Computed values

Crystal & Case & Method & Remark & 0 K thermochemical limit for the reaction [eV] \\
\hline
gas-phase dissociative electron attachment e⁻ + iPr-amd → (CH3)2CHNC(CH3)NC(CH3)2⁻ + H & parent molecule: the neutral radical of the N,N'-diisopropylacetamidinato ligand & r²SCAN-D4//ωB97X-D3(BJ) & not checked against measurements & 1.52 \\
the gas-phase dissociative electron attachment e⁻ + MnMe(CO)4 → Mn(CO)4⁻ + CH3 & - & PBE0-D3(BJ)//ωB97X-D3(BJ) & not checked against measurements & -0.11 \\
gas-phase ion-pair formation e⁻ + SnMe3(NEt2) → SnMe2(NEt2)⁺ + CH3⁻ + e⁻ & - & B2GP-PLYP-D3(BJ)//ωB97X-D3(BJ) & not checked against measurements & 8.64 \\
gas-phase dissociative ionization e⁻ + PhEt → Ph + C2H5⁺ + 2 e⁻ & parent molecule: ethylbenzene & B2GP-PLYP-D3(BJ)//ωB97X-D3(BJ) & this method's mean absolute error is over its lab check's limit & 12.39 \\
gas-phase negative ion formation via e⁻ + N2H2 → N2H + H⁻ & parent molecule: diazene & CCSD(T)//ωB97X-D3(BJ) & not checked against measurements & 1.95 \\
gas-phase dissociative electron attachment e⁻ + W(vinyl)Cl5 → WCl5⁻ + C2H3 & - & B2GP-PLYP-D3(BJ)//ωB97X-D3(BJ) & not checked against measurements & -1.65 \\
gas-phase ion-pair formation e⁻ + SbHMe → SbMe⁺ + H⁻ + e⁻ & - & PBE0-D3(BJ)//ωB97X-D3(BJ) & not checked against measurements & 9.95 \\
reaction SiH(CH=CH2)(g) + e⁻ → SiH⁻(g) + C2H3(g) & - & PBE0-D3(BJ)//ωB97X-D3(BJ) & not checked against measurements & 2.17 \\
NCO⁻ formation from BCl2(NCO) by gas-phase DEA with loss of neutral BCl2 & - & ωB97M-V//ωB97X-D3(BJ) & not checked against measurements & 2.26 \\
gas-phase dissociative ionization e⁻ + Rh(acac)(chd) → Rh(acac)⁺ + chd + 2 e⁻ & acac: acetylacetonato, chd: 1,3-cyclohexadiene & B2GP-PLYP-D3(BJ)//ωB97X-D3(BJ) & not checked against measurements & 10.57 \\
gas-phase dissociative ionization e⁻ + InMe2(OPh) → InMe2⁺ + OPh + 2 e⁻ & - & PBE0-D3(BJ)//ωB97X-D3(BJ) & not checked against measurements & 8.56 \\
the gas-phase ion-pair formation e⁻ + AlCl(OH2) → Al(OH2)⁺ + Cl⁻ + e⁻ & - & r²SCAN-D4//ωB97X-D3(BJ) & not checked against measurements & 6.80 \\